{"formula": "As3LiSi2", "sg": "Cc", "xc": "HSE06", "calculated Eg^dir [eV]": 1.45}